Simulation summary

Formula, Symmetry, Case, Functional, Result
KCu3Re6Te3S8, R3c, -, r2SCAN meta-GGA, energy of formation -0.54 eV/atom
MgFeO2, R-3m, "temperature: 300, grain: 20", "Boltzmann equation in PET-OMat, on a structure that the potential relaxed and DFT didn't", share of the lattice thermal conductivity that is tunnelling between modes at 300 K by the Boltzmann equation in a learned potential 9.21 %; share of the heat-carrying phonons' scattering that is by four-phonon collisions at 300 K by the Boltzmann equation in a learned potential 6.8 %; free path beyond which half of the heat is carried at 300 K by the Boltzmann equation in a learned potential 3.7 nm; lattice thermal conductivity along a at 300 K by the Boltzmann equation in a learned potential 8.27 W/(m K); lattice thermal conductivity along b at 300 K by the Boltzmann equation in a learned potential 8.27 W/(m K); lattice thermal conductivity along c at 300 K by the Boltzmann equation in a learned potential 5.74 W/(m K)
BiAs (bismuth arsenide), Pnma, -, r2SCAN+rVV10, net moment 0.00 μB/atom
BiInS2(01-12) slab, P-3m1, -, r2SCAN+rVV10, ionization energy 4.27 eV